DFT results

With r²SCAN+rVV10 on rev-vdW-DF2 geometries, we obtain for an ordered monolayer of the thiol C6H6S (R-SH → RS* + ½ H2, R = phenyl) on bare Ni(111) (remark: not checked against measurements; a small difference, which magnifies errors; at one density or more, a ring has leant over, and binds through its carbons) a reaction energy per added molecule (on going from 3.21 to 3.85 per nm², negative if favourable) of -2.0 eV and a reaction energy per added molecule (on going from 3.85 to 4.81 per nm², negative if favourable) of -1.7 eV.

Calculations on an ordered monolayer of the silanetriol C8H20O3Si (O-H* + R-Si(OH)3 → O-Si(OH)2R* + H2O, R = octyl) on Si(111), with one OH on each top Si atom with BEEF-vdW on rev-vdW-DF2 geometries (remark: not checked against measurements; the silanes aren't cross-linked; a small difference, which magnifies errors) yield a reaction energy per added molecule (on going from 3.13 to 3.91 per nm², negative if favourable) of 0.0 eV.

Calculations on an ordered monolayer of the amine C12H27N (R-NH2 → RNH2*, R = dodecyl) on clean rutile GeO$_2$(110) with BEEF-vdW on rev-vdW-DF2 geometries (remark: not checked against measurements; sensitive to the slab's thickness; a small difference, which magnifies errors) yield a reaction energy per added molecule (on going from 2.80 to 3.74 per nm², negative if favourable) of -1.3 eV.

With r²SCAN+rVV10 on rev-vdW-DF2 geometries, we obtain for an ordered monolayer of the carboxylic acid C13H23F3O2 (R-COOH → RCOO* + H*, R = 12,12,12-trifluorododecyl, H* on a surface anion) on clean AlN(10$\bar{1}$0) surface (remark: not checked against measurements; a small difference, which magnifies errors) a reaction energy per added molecule (on going from 2.59 to 3.24 per nm², negative if favourable) of -6.1 eV and a reaction energy per added molecule (on going from 3.24 to 4.32 per nm², negative if favourable) of -3.3 eV.

With rev-vdW-DF2, we obtain for an ordered monolayer of the carboxylic acid C7H5F9O2 (R-COOH → RCOO* + ½ H2, R = 1H,1H,2H,2H-perfluorohexyl) on bare Ru(0001) (remark: not checked against measurements; a small difference, which magnifies errors) a reaction energy per added molecule (on going from 2.27 to 2.65 per nm², negative if favourable) of -1.8 eV and a reaction energy per added molecule (on going from 2.65 to 3.17 per nm², negative if favourable) of -1.7 eV.

Calculations on an ordered monolayer of C6H6O (R-OH → RO* + ½ H2, R = phenyl) on clean TiN(100) surface with rev-vdW-DF2 (remark: not checked against measurements; a small difference, which magnifies errors; at one density or more, a ring has leant over, and binds through its carbons) yield a reaction energy per added molecule (on going from 3.20 to 3.74 per nm², negative if favourable) of -0.5 eV.

Calculations on an ordered monolayer of C6H6O (R-OH → RO* + H*, R = phenyl, H* on a surface anion) on bare tetragonal SrTiO3(001), SrO-ended with r²SCAN+rVV10 on rev-vdW-DF2 geometries (remark: not checked against measurements; a small difference, which magnifies errors) yield a reaction energy per added molecule (on going from 2.20 to 3.30 per nm², negative if favourable) of -1.6 eV and a reaction energy per added molecule (on going from 3.30 to 4.95 per nm², negative if favourable) of -1.3 eV.

Calculations on an ordered monolayer of the carboxylic acid C12H24O2 (R-COOH → RCOO* + ½ H2, R = undecyl) on bare Ag(111) with rev-vdW-DF2 (remark: not checked against measurements; a small difference, which magnifies errors) yield a reaction energy per added molecule (on going from 3.97 to 4.63 per nm², negative if favourable) of -1.0 eV and a reaction energy per added molecule (on going from 4.63 to 5.56 per nm², negative if favourable) of -1.5 eV.